At the r²SCAN+rVV10 level, the etch step XeF2(g) → F (on 2 Al) + XeF (on 1 Ru) (XeF2 breaking its Xe-F bond) on bare RuAl(110) (1.00 nm² cell) (remark: not checked against measurements; r2SCAN+rVV10's magnetism here may be an artefact) shows a ΔE<sub>rxn</sub> (separated reactants → product) of -3.06 eV. At the B3LYP-D4/C-PCM with no outer waters level, aqueous [GaF3(H2O)3] (octahedral, singlet) shows a gallium–fluorine bond length of 1.855 Å, a minimum Ga–O(H2O) bond distance of 2.079 Å and a longest Ga–water bond distance of 2.132 Å. At the r²SCAN-D4/SMD//B3LYP-D4 level, the aqueous oxidation of the Si-Si bond of Si(OSiH3)2(SiH3)-SiH3 (a cluster model of silicon under its native oxide) by HO2⁻ (3 further explicit waters, etchant at 1 mol/L, multistep oxidation) (remark: this method missed its lab check; rough, as its top isn't a saddle) shows a Gibbs energy of activation at 25 °C taken as the largest increase from the reactants or any preceding minimum of 22.5 kJ/mol and a log10(k<sub>Eyring</sub>/s⁻¹) per bond at 25 °C with 1 mol/L etchant of 8.8. At the r²SCAN ΔSCF on r²SCAN+rVV10 geometries level, a surface Si atom (bonded to 3 Si, and to O of the adsorbate; 0.4 Å below the adsorbate-free surface's top heavy atom) beside reacted Si(OEt)4 (split into C6H15O3Si (on Si) and C2H5O (on Si)) on bare Si(100), with buckled dimers (p(2×2)) (coverage 0.85 per nm²) (remark: its lab check passed, but had no case like this; other products may be lower) shows a Si 2p3/2 BE (vs. E<sub>vac</sub> of the adsorbate-free surface, one-point calibration to experiment) of 105.60 eV, a XPS chemical shift of Si 2p3/2 from the substrate component of 1.35 eV, a Si 2p3/2 initial-state shift vs. the substrate line of 1.16 eV and a Si 2p3/2 final-state shift vs. the substrate line of 0.19 eV. According to CCSD(T)//ωB97X-D3(BJ), the gas-phase ion-pair formation e⁻ + C2HCl3 → CHClCCl⁺ + Cl⁻ + e⁻ (parent molecule: trichloroethylene) (remark: not checked against measurements) has a thermodynamic threshold energy at 0 K of 8.97 eV. At the PBEsol level, gold diffusion along the Σ5 (310)[001] symmetric tilt grain boundary in fcc copper (remark: the same calculation in r2SCAN missed its lab check) shows an energy change on segregation from the lowest-energy site in bulk Cu (negative if energetically favourable) of -0.68 eV. At the rev-vdW-DF2 level, *CH<sub>3</sub>N → *CH<sub>2</sub>N + *H on theta-CuAl<sub>2</sub>(001) (Al-terminated) (remark: this method missed its lab check) shows an activation energy from the adsorbed reactant of 1.35 eV. At the HISS level, interstitial H in amorphous In-Zn oxide (In:Zn = 1:2) (156-atom sample no. 6, Fermi level at the conduction band minimum, against ½H2) (remark: a learned potential made the glass; the activation energy is too high, to judge by measurements; the highest saddle's energy is only estimated) shows a sum of the lowest formation energy and the long-range migration barrier, charge +1 of 0.52 eV. At the r²SCAN level, the nearest metal to an H on metal at an O vacancy holding one H (charge +1) in underdense amorphous InGaZnO<sub>4</sub> of density 5.53 g/cm³ (remark: such values missed their lab check; a learned potential made the glass; some sites include a lasting rearrangement of the glass) shows an arithmetic mean of the unsigned ⁶⁷Zn quadrupole couplings C_Q (eQV_zz/h) at 4 such zinc sites of 21.4 MHz, a ⁶⁷Zn C_Q magnitude (min of 4 Zn sites) of 19.2 MHz, a ⁶⁷Zn C_Q magnitude (max of 4 Zn sites) of 26.5 MHz, a 1σ dispersion in the magnitude of C_Q (e²qQ/h) for ⁶⁷Zn over 4 zinc sites of 3.5 MHz, a magnitude of the ⁷¹Ga quadrupole coupling constant C_Q, averaged over 14 sites where the metal is Ga of 17.5 MHz and a lowest gallium-71 quadrupolar coupling magnitude C_Q across 14 sites where the atom is gallium of 9.2 MHz. According to DLPNO-CCSD(T)/CBS//B3LYP-D4 plus ωB97M-V/SMD solvation, aqueous B–O bond breaking by the HF<sub>2</sub>⁻ ion in borosilicate glass modeled as the cluster [B(OH)F<sub>2</sub>-OSiH<sub>3</sub>]⁻ (explicit solvation by 3 extra waters, 1 molar etchant, dissociative channel) (remark: this method missed its lab check; continuum solvation is poor at so high a charge; rough, as its top isn't a saddle) has a Gibbs energy of activation at 25 °C taken as the largest increase from the reactants or any preceding minimum of 88.9 kJ/mol and a log10(k<sub>Eyring</sub>/s⁻¹) per bond at 25 °C with 1 mol/L etchant of -2.8. At the RPBE on rescaled rev-vdW-DF2 geometries level, the Cu_Si defect in the topmost plane of the Si-terminated (111) surface of CoSi<sub>2</sub> (remark: the same calculation in rev-vdW-DF2 missed its lab check on pure metals; the thin clean slab is slightly more stable with its upper planes slid) shows an E<sub>sub</sub> (Cu replacing Si, solid Cu and Si as references) of 1.27 eV and a segregation energy relative to the equivalent site 6.1 Å below the surface (negative if this site is favored) of 0.06 eV. According to ωB97M-V//ωB97X-D3(BJ), the gas-phase dissociative ionization e⁻ + dmbd → CH3CCH2⁺ + CH3CCH2 + 2 e⁻ (parent molecule: 2,3-dimethyl-1,3-butadiene) has a thermodynamic threshold energy at 0 K of 11.95 eV. According to r²SCAN on r²SCAN+rVV10 geometries, a C atom (bonded to 2 H, C and Ga; one of 3 alike) of intact adsorbed GaEt3 on Ir(111), with a quarter layer of O in fcc hollows (2×2) (coverage 0.98 per nm²) (remark: at best metastable, as a reacted form is lower) has a Bader charge on C in the ground state of -0.35 e, a Bader charge of C with the core hole (hole charge included) of -1.16 e and a Bader electrons gained by the adsorbate upon core-hole creation (overestimates the charge transfer) of 0.42. According to transition-state theory on r²SCAN+rVV10, bis(cyclopentadienyl)ruthenium adsorbed on a full inhibitor layer of trimethoxy(propyl)silane (bound by Si(nPr)(OMe)3 + H* → SiC5H13O2* + CH4O; 2.8 per nm²), less one molecule per cell, on a-SiO<sub>2</sub> slab with 4.1 surface OH per nm² (1.45 nm² supercell) (remark: not checked against measurements; one patch of a glass that a learned potential made; the slab has a lower form; with estimated vibrations) has an Arrhenius E<sub>des</sub> for intact molecular desorption at 250 °C of 0.62 eV, a log10 of the frequency factor for molecular desorption in s⁻¹ at 250 °C of 16.3, a log10 of the molecular desorption rate constant in s⁻¹ at 150 °C of 8.9, a log10 of the molecular desorption rate constant in s⁻¹ at 250 °C of 10.4 and a log10 of the molecular desorption rate constant in s⁻¹ at 350 °C of 11.3. At the ωB97M-V//ωB97X-D3(BJ) level, gaseous GeCl(thf) (name: chloro(tetrahydrofuran)germanium) (remark: not checked against measurements) shows an adiabatic electron affinity EA_ad (anion fragments into a weakly bound complex) of 0.84 eV. According to r²SCAN, wurtzite-type ZnO with magnesium on 50% of the cation sites, filling adjoining basal planes sequentially (no external stress, supercell composition Zn<sub>24</sub>Mg<sub>24</sub>O<sub>48</sub>, one polar domain) (remark: not checked against measurements) has a piezoelectric constant e<sub>33</sub> of 1.51 C/m2, a piezoelectric constant e<sub>31</sub> of -0.62 C/m2, a piezoelectric constant e<sub>15</sub> of -0.45 C/m2 and an effective piezoelectric stress coefficient e<sub>31</sub>,f of a clamped film of -1.47 C/m2. According to CCSD(T)//ωB97X-D3(BJ), the protolytic elimination of HCl from NbCl<sub>5</sub> + CH<sub>3</sub>OH to form Nb(CH<sub>3</sub>O)Cl<sub>4</sub> in the gas phase (remark: the same calculation in ωB97M-V missed its lab check on activation energies; its basis overbinds saddles with such heavy atoms, so the barrier is probably too low) has a ΔH‡(298 K) relative to separated reactants on the singlet surface of -6.7 kJ/mol. According to r²SCAN+rVV10, wz-AlN:Ca,Hf with 25% Ca and 25% Hf as percentages of all cation sites (stress-free, single Al<sub>24</sub>Ca<sub>12</sub>Hf<sub>12</sub>N<sub>48</sub> special quasirandom structure, lowest-barrier path found without constraints for polarization reversal in 48 formula units) (remark: not checked against measurements) has a polarization reversal barrier of 35.6 meV per formula unit. At the B2GP-PLYP-D3(BJ)//ωB97X-D3(BJ) level, the gas-phase dissociative electron attachment e⁻ + Sb(vinyl) → Sb + C2H3⁻ (remark: not checked against measurements) shows a thermodynamic threshold energy at 0 K of 1.87 eV. At the a collision-limit estimate on CCSD(T)//PBE0-D3(BJ) level, the gas-phase reaction Zr(GeH3)(NMe2)3 → Zr(NMe2)3 + GeH3 (remark: not checked against measurements) shows an upper limit of log10 k∞ (k∞ in s⁻¹) at 200 °C of -13.4, an upper limit of log10 k∞ (k∞ in s⁻¹) at 300 °C of -7.9 and an upper limit of log10 k∞ (k∞ in s⁻¹) at 400 °C of -4.0. According to rev-vdW-DF2, Al(CH<sub>3</sub>)<sub>3</sub>Cl* dissociation into Al(CH<sub>3</sub>)<sub>2</sub>Cl* and CH<sub>3</sub>* on Mo(111) (remark: this method missed its lab check) has an activation energy from the adsorbed reactant of 0.04 eV. According to B2GP-PLYP-D3(BJ)//ωB97X-D3(BJ), the loss of O⁻ from HNO<sub>3</sub> on gas-phase electron attachment to leave neutral HONO (parent molecule: nitric acid) (remark: not checked against measurements) has a thermodynamic threshold energy at 0 K of 1.73 eV. According to ωB97M-V//ωB97X-D3(BJ), gaseous ZnFI (name: fluoroiodozinc) has a vertical IE of 10.19 eV. At the PBEsol level, Lu-doped rocksalt Al<sub>0.67</sub>Sc<sub>0.33</sub>N with 8.33% of the cation sites substituted (stress-free, Al<sub>28</sub>Sc<sub>16</sub>Lu<sub>4</sub>N<sub>48</sub> SQS supercell, one configuration) (remark: not checked against measurements) shows a cell parameter a of 4.277 Å. According to transition-state theory on PBE0-D3(BJ) on r²SCAN+rVV10 geometries, one CO molecule in Si<sub>32</sub>C<sub>16</sub>O<sub>48</sub>H<sub>32</sub> supercell representing OSG (SiCOH) with one CH<sub>2</sub> bridge per three oxygen bridges (remark: not checked against measurements; the glass is a bond-switching model; uncertain by an order of magnitude or more; a real film may be far more permeable; in some cells the top is approximate, as no saddle converged) has a log10 permeability in mol/(m s Pa) at 25 °C (dilute-gas limit, median of 5 cells) of -24.4, a log10 permeability in mol/(m s Pa) at 200 °C (dilute-gas limit, median of 5 cells) of -20.9 and a log10 permeability in mol/(m s Pa) at 400 °C (dilute-gas limit, median of 5 cells) of -19.1. At the r²SCAN-D4//ωB97X-D3(BJ) level, the gas-phase dissociative electron attachment e⁻ + EtOH → CH2CH2OH + H⁻ (parent molecule: ethanol) (remark: not checked against measurements) shows a thermodynamic threshold energy at 0 K of 3.41 eV. According to HSE06 on r²SCAN+rVV10 geometries, orthorhombic antipolar ZrO<sub>2</sub> (space group No. 61, Pbca) containing silicon on 6.25% of its cation sites (in-plane lattice fixed to the polar phase's (111) plane at +3% biaxial strain, most stable orientation of this phase, one Zr<sub>30</sub>Si<sub>2</sub>O<sub>64</sub> special quasirandom structure) (remark: not checked against measurements) has a total energy minus that of the monoclinic film of 97.5 meV per formula unit. At the r²SCAN+rVV10//rev-vdW-DF2 level, NbO in Pm-3m (remark: not checked against measurements; has imaginary modes) shows a Δ<sub>f</sub>G at T = 200 °C, harmonic, referenced to Nb(s) + O<sub>2</sub>(g) at p(O<sub>2</sub>) = 1 bar of -2.031 eV per atom, a Δ<sub>f</sub>G at T = 300 °C, harmonic, referenced to Nb(s) + O<sub>2</sub>(g) at p(O<sub>2</sub>) = 1 bar of -1.983 eV per atom and a Δ<sub>f</sub>G at T = 400 °C, harmonic, referenced to Nb(s) + O<sub>2</sub>(g) at p(O<sub>2</sub>) = 1 bar of -1.936 eV per atom. According to r²SCAN with HSE06 band edges, a N-for-O substitution (N<sub>O</sub>) in ordered Hf<sub>0.5</sub>Zr<sub>0.5</sub>O<sub>2</sub> in Cmmm (occupying the 4g lattice site, which has 1 hafnium and 2 zirconium nearest neighbours at 2.10 Å on average) (remark: an unsure finite-size correction; the host's gap may be too narrow; this method missed its lab check) has an ε(+5/0) − E<sub>v</sub> of 1.42 eV and an E<sub>c</sub> − ε(+5/0) of 3.88 eV. According to r²SCAN, NiAl in Pm-3m (in tension along [211], other stresses relaxed) has a volume strain ε<sub>V</sub> in tension at ε = 1% of 0.4 %, a volume strain ε<sub>V</sub> in tension at ε = 2.5% of 1.0 %, a volume strain ε<sub>V</sub> in tension at ε = 5% of 2.0 %, a volume strain ε<sub>V</sub> in tension at ε = 7.5% of 2.8 %, a volume strain ε<sub>V</sub> in tension at ε = 10% of 3.5 % and a volume strain ε<sub>V</sub> in tension at ε = 12.5% of 4.1 %. According to rev-vdW-DF2, atomic N adsorbed on Ru(10-15) has a Bader charge on the adsorbate (net) of -0.88 e, an adsorbate-induced work function change, one adsorbate per 1.35 nm² of 0.09 eV and a largest harmonic frequency of the adsorbed species of 527 cm⁻¹. At the ωB97M-V//ωB97X-D3(BJ) level, the loss of F⁻ from SnF<sub>3</sub>I on gas-phase electron attachment to leave neutral SnF<sub>2</sub>I (remark: not checked against measurements) shows a thermodynamic threshold energy at 0 K of 1.18 eV.